DFT results

Within DFT-r2SCAN, La5RuSe4 in I4/m, #87 is found to have an energy of formation of -1.86 eV/atom.
In6AlAs6Sb in R3m, #160 was studied in DFT-r2SCAN, where its energy of formation equals -0.36 eV/atom.
Within DFT-HSE06, FeCo5 in P4/mmm, #123 (remark: doubtful: it includes the strain energy of another functional's geometry) is found to have an energy of formation of -0.11 eV/atom.
An isolated sheet of zirconium diselenide (ZrSe2) in P-6m2, #187 (1-layer) was studied in SevenNet-l3i5 (machine-learned potential) (remark: doubtful: it includes the strain energy of another functional's geometry), where its energy of formation equals -1.24 eV/atom.